{"compound": "ordered Ba0.75Ca0.25", "space_group": "P63/mmc, no. 194", "method": "DFT (r2SCAN)", "near-Fermi-level density of states (DOS, window half-width ≈ 0.2 eV) [states/eV per atom]": 1.667}
{"compound": "LaTiSO6", "space_group": "P312, no. 149", "method": "DFT (PBE)", "heat of formation [eV per atom]": -2.20}
{"compound": "LiNi3Cu3Ga", "space_group": "Amm2, no. 38", "method": "AM05", "heat of formation [eV per atom]": -0.11}
{"compound": "Pt3S2Se4", "space_group": "C2/m", "system": "-2.4% biaxial strain in the (001) plane", "method": "PBE+D3(BJ)", "maximum distance from S to its first-shell neighbors [Å]": 2.393, "lattice strain Δd/d_0 of the (001) planes [%]": 4.532}
{"compound": "Zn6O4SeS", "space_group": "P-3m1, no. 164", "method": "SevenNet-0 (machine-learned potential)", "lowest optical phonon frequency at Γ (imaginary shown as negative) [cm^-1]": 34.76}
{"compound": "CaMgNH", "space_group": "I41md", "system": "-0.75% biaxial strain in the (100) plane", "method": "PET-OMAD-S+D3(BJ) (machine-learned potential)", "strain energy per atom [meV/atom]": 0.712, "average in-plane stress (σ_xx + σ_yy)/2 (tensile > 0) [GPa]": -1.226}
{"compound": "HfSiC2", "space_group": "R3m", "method": "DFT (r2SCAN)", "remark": "doubtful", "directionally averaged hole effective mass (harmonic mean) [m_0]": 1.092}
{"compound": "Ga8Te2Se3S3", "space_group": "Cm", "method": "r2SCAN+D3(BJ)", "effective mass of electrons [m_0]": 0.27}